Calculated properties

PBE-D4 gives SiO2 of zeolite framework type ATO at a temperature of 330 K and a pressure of 4 bar (20% xenon in krypton, pressure swing down to 0.02 bar) a deliverable capacity of 0.292 mmol/g and a fraction released of 24.3 %.